Formula; Symmetry; Functional; Calculated band gap in the presence of spin-orbit coupling [eV]
KBa4Np3O12; Im-3m; r²SCAN; 0.77
Pd5SnSi; P4/mmm; HSE; 0.00
Ba3Cu2Zn2Sb4; P-3m1; HSE; 0.00
Hf3V3N; Fd-3m; r²SCAN; 0.00